Calculated properties

When bixbyite La2O3 is calculated with hybrid DFT (HSE06), the theoretical largest energy gap near the Fermi level is 4.991 eV and the theoretical electronic gap between occupied and empty levels is 4.991 eV. Experimentally, La2O3 (C-form, Ia-3) has an optical gap of 5.6 eV (film, onset of strong absorption, UV absorption edge).

We ran PET-OMat-S (machine-learned potential) on As substituting for S (next to 4 Cd) in CdZnS2 [Pmm2] (1 in 12) and found that its substitution energy is 2.12 eV.

We ran DFT (r2SCAN) on a (11-20)-oriented rhombohedral Ag2 Co1 Cu1 surface [#160] (6.8 Å film) and found that its magnetic moment is 0.48 μ_B/atom.

When a (110)-oriented monoclinic Bi3 Ca2 In2 surface [#12] (8.7 Å film) is calculated with DFT-PBEsol, the surface energy σ is 0.48 J/m2.

We ran N12-SX on tetragonal As1 Cu1 O1 Th1 [#129] and found that its theoretical band gap is 0.00 eV.

We ran DFT-PBEsol on a (100)-oriented tetragonal F1 O1 Pu1 surface [#129] (7.8 Å film) and found that its maximum atom-resolved spin moment is 4.205 μ_B.

When Re on the Mg site (Re(Mg)) (4-fold site) in orthorhombic Mg2 O4 Si1 [#36] (1 in 12) is calculated with PET-OMat-S+D3(BJ) (machine-learned potential), the substitution energy is 8.79 eV.

When a (010)-oriented orthorhombic Rh5 W1 surface [#38] (5.4 Å film) is calculated with DFT-PBEsol, the WF is 4.71 eV.